1. monoclinic intermetallic MnNi$_5$ (P2/m): DFT-r2SCAN net magnetization 1.17 μB/atom
2. orthorhombic strontium zinc copper oxide Sr$_2$ZnCuO$_4$ (Amm2): PBEsol+SOC net magnetization 0.12 μB/atom